Simulation summary

formula & system & method & remark & result \\
\hline
gaseous RuOF4⁻ & doublet, anion of: tetrafluorooxoruthenium & ωB97X-D3(BJ) & a ground state's spin is unsure & least positive Hirshfeld spin population of any fluorine atom 0.00; highest Hirshfeld atomic spin density on any F atom 0.04 \\
gaseous MoH2F3 & name: trifluorodihydridomolybdenum & ωB97X-D3(BJ) & - & least positive Hirshfeld spin population of any fluorine atom 0.02; highest Hirshfeld atomic spin density on any F atom 0.08 \\
gaseous CrOF4⁺ & doublet, rearranged, cation of: tetrafluorooxochromium & ωB97X-D3(BJ) & - & least positive Hirshfeld spin population of any fluorine atom -0.22; highest Hirshfeld atomic spin density on any F atom 0.06 \\
gaseous Ti(MeCp)F3⁺ & doublet, cation of: trifluoro(methylcyclopentadienyl)titanium & ωB97X-D3(BJ) & - & least positive Hirshfeld spin population of any fluorine atom 0.01; highest Hirshfeld atomic spin density on any F atom 0.04 \\
gaseous Ta(SiH3)F4⁻ & doublet, anion of: tetrafluoro(silyl)tantalum & ωB97X-D3(BJ) & - & least positive Hirshfeld spin population of any fluorine atom 0.00; highest Hirshfeld atomic spin density on any F atom 0.07 \\
gaseous POF3⁻ & doublet, anion of: phosphoryl fluoride & ωB97X-D3(BJ) & - & least positive Hirshfeld spin population of any fluorine atom 0.03; highest Hirshfeld atomic spin density on any F atom 0.15 \\
gaseous MoMeF4 & name: tetrafluoro(methyl)molybdenum & ωB97X-D3(BJ) & - & least positive Hirshfeld spin population of any fluorine atom 0.00; highest Hirshfeld atomic spin density on any F atom 0.08 \\
gaseous MoCpF2⁻ & triplet, anion of: (cyclopentadienyl)difluoromolybdenum & ωB97X-D3(BJ) & - & least positive Hirshfeld spin population of any fluorine atom 0.08; highest Hirshfeld atomic spin density on any F atom 0.09 \\
gaseous W(vinyl)F5⁻ & doublet, anion of: pentafluoro(vinyl)tungsten & ωB97X-D3(BJ) & - & least positive Hirshfeld spin population of any fluorine atom 0.00; highest Hirshfeld atomic spin density on any F atom 0.06 \\
gaseous RuMeF3 & name: trifluoro(methyl)ruthenium & ωB97X-D3(BJ) & a ground state's spin is unsure & least positive Hirshfeld spin population of any fluorine atom 0.06; highest Hirshfeld atomic spin density on any F atom 0.18 \\
gaseous RuHF3⁺ & doublet, cation of: trifluorohydridoruthenium & ωB97X-D3(BJ) & - & least positive Hirshfeld spin population of any fluorine atom -0.02; highest Hirshfeld atomic spin density on any F atom 0.12 \\
gaseous Si(CH2SiMe3)F3⁻ & doublet, anion of: trifluoro(trimethylsilylmethyl)silane & ωB97X-D3(BJ) & the ion is at best metastable & least positive Hirshfeld spin population of any fluorine atom 0.03; highest Hirshfeld atomic spin density on any F atom 0.10 \\
gaseous CHF3⁻ & doublet, in loosely held pieces, anion of: trifluoromethane & ωB97X-D3(BJ) & the ion is at best metastable & least positive Hirshfeld spin population of any fluorine atom 0.03; highest Hirshfeld atomic spin density on any F atom 0.10 \\
gaseous MoMeF5⁻ & doublet, anion of: pentafluoro(methyl)molybdenum & ωB97X-D3(BJ) & - & least positive Hirshfeld spin population of any fluorine atom -0.01; highest Hirshfeld atomic spin density on any F atom 0.06 \\
gaseous MoSF3⁻ & triplet, anion of: trifluorosulfidomolybdenum & ωB97X-D3(BJ) & - & least positive Hirshfeld spin population of any fluorine atom 0.08; highest Hirshfeld atomic spin density on any F atom 0.09 \\
gaseous 1,3,5-C6H3F3⁺ & doublet, cation of: 1,3,5-trifluorobenzene & ωB97X-D3(BJ) & - & least positive Hirshfeld spin population of any fluorine atom 0.01; highest Hirshfeld atomic spin density on any F atom 0.08; lowest Hirshfeld spin population on one C atom that bears no H 0.03; highest Hirshfeld spin population on one C atom that bears no H 0.22; lowest spin population on any one CH group from Hirshfeld analysis 0.07; highest Hirshfeld spin population on one CH group 0.45 \\
gaseous 1,3,5-C6H3F3⁻ & doublet, anion of: 1,3,5-trifluorobenzene & ωB97X-D3(BJ) & the ion is at best metastable & least positive Hirshfeld spin population of any fluorine atom 0.01; highest Hirshfeld atomic spin density on any F atom 0.08; lowest Hirshfeld spin population on one C atom that bears no H 0.04; highest Hirshfeld spin population on one C atom that bears no H 0.45; lowest spin population on any one CH group from Hirshfeld analysis 0.1; highest Hirshfeld spin population on one CH group 0.17 \\
gaseous ReOF3⁻ & doublet, anion of: trifluorooxorhenium & ωB97X-D3(BJ) & - & least positive Hirshfeld spin population of any fluorine atom 0.00; highest Hirshfeld atomic spin density on any F atom 0.08 \\
gaseous WHF3⁻ & doublet, anion of: trifluorohydridotungsten & ωB97X-D3(BJ) & a ground state's spin is unsure & least positive Hirshfeld spin population of any fluorine atom 0.00; highest Hirshfeld atomic spin density on any F atom 0.06 \\
gaseous WSF3 & name: trifluorosulfidotungsten & ωB97X-D3(BJ) & - & least positive Hirshfeld spin population of any fluorine atom 0.04; highest Hirshfeld atomic spin density on any F atom 0.05 \\
gaseous SOF4⁺ & doublet, cation of: thionyl tetrafluoride & ωB97X-D3(BJ) & - & least positive Hirshfeld spin population of any fluorine atom 0.00; highest Hirshfeld atomic spin density on any F atom 0.07 \\
gaseous WH2F4⁻ & doublet, anion of: tetrafluorodihydridotungsten & ωB97X-D3(BJ) & - & least positive Hirshfeld spin population of any fluorine atom 0.00; highest Hirshfeld atomic spin density on any F atom 0.08 \\